Calculated properties

Within LAK on r2SCAN geometries, a Ga atom (bonded to 4 O at 1.85 to 1.88 Å) (the lower in coupling of 2 such) in amorphous In-Ga oxide (In:Ga = 1:2) (defect-free, quenched sample 3) (remark: such values missed their lab check; a learned potential made the glass) is found to have a ⁷¹Ga quadrupolar coupling constant C_Q of -22.4 MHz.